Simulation summary

amorphous InGaZnO4 (cooled at 3 K/ps), In atom (neighbours O at 2.07, 2.08, 2.14, 2.21, 2.38 and 2.38 Å; nearest metal Zn at 3.07 Å; 2.69 Å from the defect) at interstitial H (charge +1; as a hydroxyl; nearest metals Ga at 2.5 Å, Ga at 2.5 Å, In at 2.7 Å, In at 2.7 Å and In at 3.0 Å) / HSE06 ΔSCF on r²SCAN geometries (remark: not checked against measurements; a learned potential made the glass; without the cell's charged background, about 0.2 eV higher per unit of positive charge) / In 3d binding energy relative to the average for indium in the defect-free film 0.23 eV